Calculations on Ca incorporated on the C sublattice (CaC) in 4H-SiC (space group P63mc, no. 186) (4H, Ca on the C(h) site, relaxed off-center, q = +3, 1 unpaired electron, 1×10²⁰ cm⁻³, no free-carrier scattering) with HSE06 (partly with r2SCAN force constants) + T-matrix and Boltzmann transport (remark: the same calculation in r2SCAN missed its lab check on dopants that give free carriers; the defect's scattering is probably a little low; leaves out scattering by the defect's spin or reorientation; rough, as its electronic state depends on the k-points) yield a mean phonon-defect scattering rate (2 THz) of 5.3 ns⁻¹, a mean phonon-defect scattering rate (3 THz) of 220 ns⁻¹, a mean phonon-defect scattering rate (4 THz) of 60 ns⁻¹, a mean phonon-defect scattering rate (6 THz) of 160 ns⁻¹, a mean phonon-defect scattering rate (8 THz) of 200 ns⁻¹ and a mean phonon-defect scattering rate (12 THz) of 190 ns⁻¹.
With PBEsol (partly with r2SCAN force constants) + T-matrix and Boltzmann transport, we obtain for Pt in an interstitial position (Pt_{i}) in wurtzite AlN (space group P63mc, no. 186) (charge state 0, 1×10²⁰ defects per cm³) (remark: the same calculation in r2SCAN missed its lab check) a mean phonon-defect scattering rate (2 THz) of 37 ns⁻¹, a mean phonon-defect scattering rate (3 THz) of 150 ns⁻¹, a mean phonon-defect scattering rate (4 THz) of 170 ns⁻¹, a mean phonon-defect scattering rate (6 THz) of 160 ns⁻¹, a mean phonon-defect scattering rate (8 THz) of 180 ns⁻¹ and a mean phonon-defect scattering rate (12 THz) of 200 ns⁻¹.
Calculations on W incorporated on the B sublattice (WB) in zinc-blende BP (space group F-43m, no. 216) (charge state q = 0, spin S = 1/2, defect density 1×10²⁰ cm⁻³) with HSE06 (partly with r2SCAN force constants) + T-matrix and Boltzmann transport (remark: the same calculation in r2SCAN missed its lab check; leaves out scattering by the defect's spin or reorientation; rough, as its electronic state depends on the k-points; the force constants are rough) yield a mean phonon-defect scattering rate (1.5 THz) of 2.0 ns⁻¹, a mean phonon-defect scattering rate (2 THz) of 11 ns⁻¹, a mean phonon-defect scattering rate (3 THz) of 1100 ns⁻¹, a mean phonon-defect scattering rate (4 THz) of 110 ns⁻¹, a mean phonon-defect scattering rate (6 THz) of 110 ns⁻¹ and a mean phonon-defect scattering rate (8 THz) of 170 ns⁻¹.
With PBEsol (partly with r2SCAN force constants) + T-matrix and Boltzmann transport, we obtain for Bi incorporated on the Mg sublattice (BiMg) in MgO (space group Fm-3m, no. 225) (charge state +3, free-carrier scattering neglected, defect concentration 1 × 10²⁰ cm⁻³) (remark: the same calculation in r2SCAN missed its lab check on dopants that give free carriers; the defect's scattering is probably a little low) a mean phonon-defect scattering rate (2 THz) of 9.7 ns⁻¹, a mean phonon-defect scattering rate (3 THz) of 160 ns⁻¹, a mean phonon-defect scattering rate (4 THz) of 430 ns⁻¹, a mean phonon-defect scattering rate (6 THz) of 110 ns⁻¹, a mean phonon-defect scattering rate (8 THz) of 150 ns⁻¹ and a mean phonon-defect scattering rate (12 THz) of 260 ns⁻¹.
With HSE06 (partly with r2SCAN force constants) + T-matrix and Boltzmann transport, we obtain for H incorporated on the Te sublattice (HTe) in zinc-blende ZnTe (charge state +1, off-site H (interstitial–vacancy-like), free-carrier scattering neglected, defect concentration 1×10²⁰ cm⁻³) (remark: the same calculation in r2SCAN missed its lab check on dopants that give free carriers; the defect's scattering is probably a little low) a mean phonon-defect scattering rate (0.5 THz) of 0.75 ns⁻¹, a mean phonon-defect scattering rate (1 THz) of 23 ns⁻¹, a mean phonon-defect scattering rate (1.5 THz) of 80 ns⁻¹ and a mean phonon-defect scattering rate (2 THz) of 84 ns⁻¹.
With HSE06 (partly with r2SCAN force constants) + T-matrix and Boltzmann transport, we obtain for interstitial Ni in wurtzite ZnO (space group P63mc) (charge +2, 2 unpaired electrons, no free-carrier scattering, 1e20 defects/cm³) (remark: the same calculation in r2SCAN missed its lab check on dopants that give free carriers; the defect's scattering is probably a little low; leaves out scattering by the defect's spin or reorientation) a mean phonon-defect scattering rate (1.5 THz) of 4.0 ns⁻¹, a mean phonon-defect scattering rate (2 THz) of 25 ns⁻¹, a mean phonon-defect scattering rate (3 THz) of 80 ns⁻¹ and a mean phonon-defect scattering rate (4 THz) of 100 ns⁻¹.
With PBEsol (partly with r2SCAN force constants) + T-matrix and Boltzmann transport, we obtain for Co incorporated on the In sublattice (CoIn) in ZnInGaO4 (space group R3m, no. 160) (ordered model, charge q = 0, n_def = 1×10²⁰ cm⁻³) (remark: the same calculation in r2SCAN missed its lab check; the real, disordered material conducts heat much less well) a mean phonon-defect scattering rate (0.5 THz) of 0.011 ns⁻¹, a mean phonon-defect scattering rate (1.5 THz) of 0.96 ns⁻¹ and a mean phonon-defect scattering rate (3 THz) of 21 ns⁻¹.
Calculations on Ir incorporated on the Ga sublattice (IrGa) in monoclinic Ga2O3 (octahedral Ga site, neutral charge state, defect concentration 1 × 10²⁰ cm⁻³) with PBEsol (partly with r2SCAN force constants) + T-matrix and Boltzmann transport (remark: the same calculation in r2SCAN missed its lab check; the longest shear waves are probably too slow) yield a mean phonon-defect scattering rate (1 THz) of 0.43 ns⁻¹.
With HSE06 (partly with r2SCAN force constants) + T-matrix and Boltzmann transport, we obtain for Au incorporated on the Ga sublattice (AuGa) in zinc-blende GaAs (charge state 0, 2 unpaired spins, defect concentration 1e20 cm⁻³) (remark: the same calculation in r2SCAN missed its lab check; leaves out scattering by the defect's spin or reorientation; rough, as its electronic state depends on the k-points) a mean phonon-defect scattering rate (0.5 THz) of 0.59 ns⁻¹, a mean phonon-defect scattering rate (1 THz) of 55 ns⁻¹, a mean phonon-defect scattering rate (1.5 THz) of 170 ns⁻¹, a mean phonon-defect scattering rate (2 THz) of 85 ns⁻¹, a mean phonon-defect scattering rate (3 THz) of 62 ns⁻¹ and a mean phonon-defect scattering rate (4 THz) of 68 ns⁻¹.
With PBEsol (partly with r2SCAN force constants) + T-matrix and Boltzmann transport, we obtain for Fe in an interstitial position (Fe_{i}) in AlSb (space group F-43m, no. 216) (defect conc. 1E20/cm3, q = +1, 3 unpaired e⁻, excl. free-carrier scattering) (remark: the same calculation in r2SCAN missed its lab check on dopants that give free carriers; the defect's scattering is probably a little low; leaves out scattering by the defect's spin or reorientation; sensitive to a small gap between the defect's levels) a mean phonon-defect scattering rate (0.5 THz) of 0.12 ns⁻¹, a mean phonon-defect scattering rate (1 THz) of 5.0 ns⁻¹, a mean phonon-defect scattering rate (1.5 THz) of 63 ns⁻¹, a mean phonon-defect scattering rate (2 THz) of 40 ns⁻¹ and a mean phonon-defect scattering rate (3 THz) of 21 ns⁻¹.
With HSE06 (partly with r2SCAN force constants) + T-matrix and Boltzmann transport, we obtain for interstitial Cu in C (space group Fd-3m) (charge -2, 1 unpaired electron, no free-carrier scattering, 1e20 defects/cm³) (remark: the same calculation in r2SCAN missed its lab check on dopants that give free carriers; leaves out scattering by the defect's spin or reorientation; from a small supercell, whose images affect the defect strongly) a mean phonon-defect scattering rate (4 THz) of 370 ns⁻¹, a mean phonon-defect scattering rate (6 THz) of 38 ns⁻¹, a mean phonon-defect scattering rate (8 THz) of 400 ns⁻¹, a mean phonon-defect scattering rate (12 THz) of 130 ns⁻¹, a mean phonon-defect scattering rate (16 THz) of 200 ns⁻¹ and a mean phonon-defect scattering rate (24 THz) of 200 ns⁻¹.
Calculations on Cl incorporated on the P sublattice (ClP) in zinc-blende InP (zero net charge, vacancy-interstitial-type complex with chlorine off-center, concentration 1x10^20 cm^-3) with PBEsol (partly with r2SCAN force constants) + T-matrix and Boltzmann transport (remark: the same calculation in r2SCAN missed its lab check; rough, as an atom is too loosely held to be harmonic) yield a mean phonon-defect scattering rate (0.5 THz) of 1.1 ns⁻¹, a mean phonon-defect scattering rate (1 THz) of 120 ns⁻¹, a mean phonon-defect scattering rate (1.5 THz) of 88 ns⁻¹, a mean phonon-defect scattering rate (2 THz) of 86 ns⁻¹ and a mean phonon-defect scattering rate (3 THz) of 65 ns⁻¹.
Calculations on interstitial Zn in β-Si3N4 (space group P63/m) (neutral, 1e20 defects/cm³) with HSE06 (partly with r2SCAN force constants) + T-matrix and Boltzmann transport (remark: the same calculation in r2SCAN missed its lab check; this method makes the pure crystal's conductivity far too high; rough, as an atom is too loosely held to be harmonic) yield a mean phonon-defect scattering rate (2 THz) of 1.4 ns⁻¹, a mean phonon-defect scattering rate (3 THz) of 21 ns⁻¹, a mean phonon-defect scattering rate (4 THz) of 27 ns⁻¹, a mean phonon-defect scattering rate (6 THz) of 68 ns⁻¹, a mean phonon-defect scattering rate (8 THz) of 64 ns⁻¹ and a mean phonon-defect scattering rate (12 THz) of 130 ns⁻¹.
Calculations on Rh on Si's site in zinc-blende GeSi (space group F-43m) (ordered model, neutral, 1 unpaired electron, 1e20 defects/cm³) with r2SCAN + T-matrix and Boltzmann transport (remark: this method missed its lab check; leaves out scattering by the defect's spin or reorientation; rough, as its electronic state depends on the k-points; the real, disordered material conducts heat much less well) yield a mean phonon-defect scattering rate (0.5 THz) of 0.29 ns⁻¹, a mean phonon-defect scattering rate (1 THz) of 11 ns⁻¹, a mean phonon-defect scattering rate (1.5 THz) of 450 ns⁻¹, a mean phonon-defect scattering rate (2 THz) of 110 ns⁻¹, a mean phonon-defect scattering rate (3 THz) of 91 ns⁻¹ and a mean phonon-defect scattering rate (4 THz) of 86 ns⁻¹.
Calculations on P incorporated on the Be sublattice (PBe) in wurtzite BeO (charge state +1, free-carrier scattering neglected, defect concentration 1 × 10²⁰ cm⁻³) with r2SCAN + T-matrix and Boltzmann transport (remark: this method missed its lab check on dopants that give free carriers; the defect's scattering is probably a little low) yield a mean phonon-defect scattering rate (3 THz) of 410 ns⁻¹, a mean phonon-defect scattering rate (4 THz) of 240 ns⁻¹, a mean phonon-defect scattering rate (6 THz) of 110 ns⁻¹, a mean phonon-defect scattering rate (8 THz) of 120 ns⁻¹, a mean phonon-defect scattering rate (12 THz) of 160 ns⁻¹ and a mean phonon-defect scattering rate (16 THz) of 190 ns⁻¹.